DFT results

| Formula | Method | Computed band gap [eV] |
|---|---|---|
| cubic perovskite BaLiH$_{3}$ | DFT (PBEsol) | 2.07 |